First-principles data

According to harmonic transition-state theory on RPBE//rev-vdW-DF2, H2(ads) → 2 H(ads) on Mo(110) covered with 2.9 (CH3)3CN nm⁻² (1.75 nm² cell) (remark: an adsorbed state may be short-lived; it may split as it lands) has a log10(k1/s⁻¹), forward step, T = 200 °C of 13.0, a log10(k1/s⁻¹), forward step, T = 300 °C of 13.0 and a log10(k1/s⁻¹), forward step, T = 400 °C of 13.0.

At the a collision-limit estimate on ωB97M(2)//PBE0-D3(BJ) level, the gas-phase reaction RuH2(CO)4 → RuH2(CO)3 + CO (remark: not checked against measurements) shows an upper bound on log10(k∞/s⁻¹) at 200 °C of 0.3, an upper bound on log10(k∞/s⁻¹) at 300 °C of 3.5 and an upper bound on log10(k∞/s⁻¹) at 400 °C of 5.7.

According to PBE0-D3(BJ)//ωB97X-D3(BJ), the reactant complex of the gas-phase ligand exchange Pt(MeCp)(CH3)3 + AlH3 → PtH(MeCp)(CH3)2 + AlH2(CH3) (singlet) (remark: not checked against measurements) has a relative enthalpy at 298 K (vs. separated reactants) of -83.8 kJ mol⁻¹.

At the r2SCAN with HSE06 band edges level, Zr substituting for Mg (Zr_Mg) in rutile MgF2 (P4_2/mnm) (remark: an unsure finite-size correction) shows a zero-phonon energy for hole capture at a centre of charge +1 of 5.26 eV, a relaxation energy E_rel (hole capture, initial charge +1) of 1.77 eV, a mean phonon energy Eph for capture of a hole by the +1 charge state of 63 meV, a lower limit of the Huang-Rhys parameter for hole capture at q = +1 of 28.2, a classical barrier ΔEb for non-radiative hole capture in the +1 charge state of 1.72 eV and a spectral width of the emission at room temperature (h⁺ capture, initial q = +1) of 0.86 eV.

According to PBE0-D3(BJ)//ωB97X-D3(BJ), gaseous GaOBr (name: bromooxogallium) (remark: not checked against measurements) has a vertical ionization energy of 10.00 eV, an adiabatic ionization energy (AIE) of 9.76 eV, a vertical electron affinity of 0.89 eV, an EA_adiab of 1.88 eV and a VDE (anion) of 2.99 eV.

According to LAK on r2SCAN geometries, a Zn atom (bonded to 4 O; to 5 O without the defect; 2.44 Å from the defect) at an O vacancy (charge 0; the missing O was bonded to 3 In and 1 Zn; nearest metals In at 1.8 Å, Zn at 2.4 Å, In at 2.6 Å, In at 2.7 Å and In at 3.0 Å) in amorphous In-Zn oxide (In:Zn = 5:1) (remark: such values missed their lab check; a learned potential made the glass; it may ionize in a larger cell) has a C_Q(⁶⁷Zn) of 36.3 MHz.

At the r2SCAN ΔSCF level, Ca substituting for In (Ca_In) in bixbyite In2O3 (charge -1, on the In site with 6 O at 2.18 Å, atom: In with 6 O at 2.14 to 2.26 Å, 3.4 Å from the defect) (remark: such values missed their lab check, which had only other elements) shows an In 3d binding energy shift with respect to the corresponding site in the pristine bulk of -0.42 eV, an In 3d BE shift referenced to the mean over In sites in the pristine host of -0.41 eV, an initial-state contribution to the In 3d core-level shift relative to the same site in the perfect crystal of -0.43 eV and a final-state relaxation contribution to the In 3d BE shift from the perfect-lattice value at the same site of 0.01 eV.

At the HSE06 on r2SCAN geometries level, an O atom (bonded to 2 In and 1 Zn; 2.80 Å from the defect) at an O vacancy holding one H (charge -1; as H on metal; the missing O was bonded to 1 In, 1 Ga and 2 Zn; nearest metals Ga at 1.9 Å, Zn at 2.4 Å, Zn at 2.5 Å, In at 2.9 Å and Ga at 3.4 Å) in a-InGaZnO4 cooled at a rate of 270 × 10¹² K/s (remark: such values missed their lab check; a learned potential made the glass; it may ionize in a larger cell; metals trap two of the electrons, and in HSE06 such forms are almost never as stable as charge +1) shows an electric quadrupole coupling constant C_Q of the O-17 nucleus of 5.70 MHz.

According to r2SCAN+rVV10, the band of the bend of OH bonded to two Hf (the lower in wavenumber of 2 such; one mode per cell) at the reacting site after the step O-H* + SiMe2(NMe2)2 → O-SiMe2(NMe2)* + HNMe2 on hydroxylated (-111)-oriented monoclinic HfO2 surface with 2.3 × 10¹⁴ terminal and 2.3 × 10¹⁴ bridging OH per cm² (1.3 nm² cell) (remark: not checked against measurements; the product may have lower forms) has a per-cell infrared absorption intensity for light polarized normal to the surface of 7.7 km/mol.

At the LAK on r2SCAN geometries level, an O atom (bonded to 3 Ga; 3.32 Å from the defect) at an O vacancy holding one H (charge +1; as H on metal; the missing O was bonded to 2 Ga and 1 Zn; nearest metals Ga at 1.8 Å, Zn at 1.9 Å, Ga at 2.6 Å, Ga at 2.7 Å and Ga at 3.7 Å) in a-In–Ga–Zn–O with cation ratio In:Ga:Zn = 2:1:1 (remark: such values missed their lab check; a learned potential made the glass) shows an electric quadrupole coupling constant C_Q of the O-17 nucleus of 5.56 MHz.

According to r2SCAN + T-matrix and Boltzmann transport, substitutional S (S_C) in cubic diamond (C) (charge +2, no free-carrier scattering) (remark: this method missed its lab check on dopants that give free carriers) has a κph (T = 300 K, n_def = 1 × 10¹⁷ cm⁻³) of 2330 W/mK, a lattice thermal conductivity (LTC) with 1 × 10^18 defects/cm^3 at room temperature of 2250 W/mK, a lattice thermal conductivity at room temperature for a defect concentration of 1 × 10¹⁹ cm⁻³ of 1810 W/mK, a lattice contribution to the thermal conductivity at room temperature with 1 × 10²⁰ defects per cm³ of 968 W/mK and a κph (T = 300 K, n_def = 1 × 10²¹ cm⁻³) of 403 W/mK.

At the DFT (r2SCAN) level, Nb substituting for Mo (Nb_Mo) in MoSi2 (I4/mmm) (remark: not checked against measurements) shows a formation energy relative to the most stable Nb site in the extreme Mo-rich limit, where a native defect has zero formation energy of 1.27 eV, a formation energy relative to the most stable Nb site in the extreme Si-rich limit, where a native defect has zero formation energy of 0.00 eV and a relative formation energy of Nb (most stable site = 0) at chemical potentials midway between the two limits of 0.00 eV.

At the RPBE//r2SCAN+rVV10 level, the etch step (*Si)3SiCl + HCl(g) → (*Si)2SiCl2 + *SiH (HCl breaking the Si-Si back bond) on Si(111), with one H on each top Si atom (1.15 nm² cell) (remark: not checked against measurements; other bonds change too) shows an E(product) − E(separated reactants) of 0.86 eV.

According to PBEsol (partly with r2SCAN force constants) + T-matrix and Boltzmann transport, Cu substituting for C (Cu_C) in β-SiC (charge +3, Cu relaxed off the site, like an interstitial beside a vacancy, no free-carrier scattering, 1e20 defects/cm³, 300 K, relaxation-time approximation) (remark: the same calculation in r2SCAN missed its lab check on dopants that give free carriers; the defect's scattering is probably a little low; may not be converged in the phonon mesh; from a small supercell, whose images affect the defect strongly) has a vibrational frequency below which modes carry 50% of the phonon heat flux of 1.8 THz and a phonon MFP at 50% thermal conductivity accumulation of 2700 nm.

According to r2SCAN+rVV10, rutile-phase TiO2 containing 2 Sc in place of Ti and 1 vacant O site per 8 formula units (lowest arrangement found, (110) film clamped to the lattice of SnO2, space group Cm, the ideal rutile cell's axes a ≤ b) (remark: not checked against measurements; for one orientation of the dopants; undoped rutile TiO2 comes out much too soft; includes local shifts around the defects) has an average polar displacement of Ti along a of 0.038 Å, a mean polar off-centring of titanium along the b axis of 0.022 Å and an average polar shift of Ti in the c direction of 0.000 Å.

According to rev-vdW-DF2, the dissociation of CH3C(C)(CH2)NH2* into CH3C(CH2)NH2* and C* on Mo/N-terminated β-Mo2N(001) has a stretched C–C distance of the dissociating bond in the transition state of 2.09 Å, an abs(ν_imag) at the TS, rigid slab of 335 cm-1, a q_ads(TS), net Bader charge of -1.30 e and a ΔE_ZPE‡ for the forward reaction of -0.05 eV.

At the B2GP-PLYP-D3(BJ)//ωB97X-D3(BJ) level, the dissociation of SiH2(PH3) into SiH(PH3) and H in the gas phase (remark: not checked against measurements) shows a bond cleavage energy at 0 K of 3.12 eV.

According to optB86b-vdW on r2SCAN geometries, vacancy-mediated Cu diffusion in Ta2C (P-3m1) (on Ta's site, paired with a vacancy of Ta) (remark: not checked against measurements) has an impurity–vacancy binding energy (positive if attractive) of 0.85 eV.

At the r2SCAN+rVV10//rev-vdW-DF2 level, O2 on Rh(111) in the presence of preadsorbed Cp (1.3 × 10¹⁴ cm⁻²) (1.57 nm² cell) (remark: the same calculation in rev-vdW-DF2 missed its lab check on clean surfaces; the slab's lower magnetic state isn't used) shows an adsorption energy E_ads (negative = bound) of -1.85 eV.

According to ωB97M-V//ωB97X-D3(BJ), the gas-phase dissociation Ti(NMe2)(OH)2 → Ti(OH)2 + NMe2 (remark: not checked against measurements) has a bond cleavage energy at 0 K of 3.47 eV.

At the HSE06 on r2SCAN geometries level, a Zn atom (bonded to 5 O; 3.14 Å from the defect) at an O vacancy holding two H (charge +2; as one H on metal and a hydroxyl; the missing O was bonded to 2 In and 2 Zn; nearest metals In at 2.0 Å, Zn at 2.2 Å, In at 2.4 Å, Zn at 2.7 Å and Zn at 3.1 Å) in a-In–Ga–Zn–O with cation ratio In:Ga:Zn = 3:1:1 (remark: such values missed their lab check; a learned potential made the glass) shows a C_Q(⁶⁷Zn) of -27.4 MHz.

At the ωB97X-D3(BJ) level, gas-phase silyl group transfer between Hf(CH3O)4 and SiH4 producing Hf(CH3O)3(SiH3) and CH3OH shows a ΔS_rxn at 298 K and 1 bar of 34.0 J/(mol K) and a zero-point energy correction to the reaction enthalpy of 8.2 kJ mol⁻¹.

According to hybrid DFT (HSE06), Lu,Nb-codoped polar orthorhombic ZrO2 (Pca2₁) with 6.25% Lu and 6.25% Nb on the cation sites (stress-free, one quasi-random Zr28Lu2Nb2O64 cell) (remark: not checked against measurements) has a computed energy gap (counting any defect levels) of 4.79 eV.

At the PBE0-D3(BJ)/SMD//B3LYP-D4 level, the Si-N bond-breaking step for H-rich SiN_x:H or polysilazane (cluster model SiH3-NHSiH3) reacting with H3PO4 in water (3 further explicit waters, etchant at 1 mol/L, direct path with no adduct) (remark: this method missed its lab check; the change with temperature is unreliable; ωB97M-V's Si-N barriers are far below those from measured etch rates) shows a base-10 logarithm of the per-bond Eyring rate in s⁻¹ at 80 °C and an etchant concentration of 1 mol L⁻¹ of 3.5 and a base-10 logarithm of the per-bond Eyring rate in s⁻¹ at 160 °C and an etchant concentration of 1 mol L⁻¹ of 3.4.

According to PBEsol on rescaled r2SCAN geometries, (001) cleavage of Ga2O3 (C2/m) (β-gallia-type structure, axes b < c < a, β = 104°, cut between atomic planes 0.71 Å apart, with O outermost on both sides) (remark: not checked against measurements; may depend on the slab's thickness) has a relaxed W_sep (1×1 cell, total for the two surfaces) of 2.51 J/m2.

According to transition-state theory on HSE06-D3(BJ)//r2SCAN+rVV10, the reaction O-H* + Hf(OiPr)4 → O-Hf(OiPr)3* + iPrOH (Hf(OiPr)4 = tetraisopropoxohafnium) on a-Ta2O5 with a surface OH coverage of 4.7 per nm² (1.27 nm² cell, gas at 10 Pa) (remark: r2SCAN+rVV10 missed its lab check on sticking probabilities; an upper limit; no saddle was found; one patch of a glass that a learned potential made; the path is probably at a poor site; the slab has a lower form) has a lg of the reactive collision probability at the surface at 250 °C of 0.0.

According to transition-state theory on r2SCAN+rVV10, the reaction C2H3O2* + H2 → AcOH + H* at a full inhibitor layer of acetic acid (bound by AcOH + NH2* → C2H3O2* + NH3; 4.3 per nm²) on amorphous Si3N4 with 4.3 NH2 and 4.3 NH per nm² (1.16 nm² cell, gas at 10 Pa) (remark: this method missed its lab check on layers' densities and losses; its edge-sharing tetrahedra may be unusually reactive; one patch of a glass that a learned potential made; the slab has a lower form) has an Arrhenius Ea of the reaction from the adsorbed state at 250 °C of 1.98 eV, a log₁₀ of the Arrhenius prefactor for the surface reaction starting from the adsorbed state, in s⁻¹, at 250 °C of 9.2, a log10 of the rate constant from the adsorbed state in s⁻¹ at 250 °C of -9.8, a log10 of the back-reaction rate constant in s⁻¹ at 250 °C of -2.1, an Arrhenius activation energy for product desorption into the gas phase at 250 °C of 0.65 eV and a log10 of the pre-exponential factor for product desorption in s⁻¹ at 250 °C of 16.8.

At the r2SCAN-D4//ωB97X-D3(BJ) level, the gas-phase reaction MoO2Br2 + Si(OH)2(OSiH3)2 → MoO(OSi(OH)(OSiH3)2)(OH)Br2 (second reactant: a molecular model of a geminal silanol; surface modeled: silica) (remark: not checked against measurements) shows an activation enthalpy ΔH‡ at 298 K for the singlet pathway from isolated reactants of 44.8 kJ mol⁻¹.

At the HSE06 on r2SCAN geometries level, an O atom (bonded to 3 In and 1 Ga; 3.49 Å from the defect) at interstitial H (charge -1; as a hydroxyl; nearest metals In at 2.6 Å, Ga at 2.6 Å, Ga at 2.8 Å, In at 2.8 Å and In at 3.1 Å) in a-In–Ga–Zn–O with cation ratio In:Ga:Zn = 10:1:1 (remark: such values missed their lab check; a learned potential made the glass; it may ionize in a larger cell; metals trap two of the electrons, and in HSE06 such forms are almost never as stable as charge +1; includes a lasting rearrangement of the glass) shows an electric quadrupole coupling constant C_Q of the O-17 nucleus of 1.90 MHz.

At the rev-vdW-DF2//r2SCAN+rVV10 level, MoF6 adsorbed on a full inhibitor layer of trimethoxy(propyl)silane (bound by Si(nPr)(OMe)3 → SiC5H13O2* + CH2O* + ½ H2; 2.0 per nm²) on bare W(110) (1.48 nm² cell) (remark: not checked against measurements; the adsorbed precursor is ionized, so this holds only at about one per cell) shows an adsorption energy for molecular (undissociated) adsorption, negative if favorable of -1.90 eV.

According to DFT-PBEsol, a Cl interstitial defect (Cl_i) in NbAl3 (I4/mmm) (D022 structure) (remark: not checked against measurements; may not be converged with the cell's size) has a formation energy relative to the most stable Cl site in the extreme Al-rich limit, where a native defect has zero formation energy of 4.61 eV, a formation energy relative to the most stable Cl site in the extreme Nb-rich limit, where a native defect has zero formation energy of 2.69 eV and a relative formation energy of Cl (most stable site = 0) at chemical potentials midway between the two limits of 3.08 eV.

At the RPBE//rev-vdW-DF2 level, SiF2N(CH3)2* → SiFN(CH3)2* + F* on the Si-terminated TaSi2(10-12) surface (remark: not checked against measurements) shows a surface reaction energy ΔE, each adsorbate in its own cell of 0.57 eV.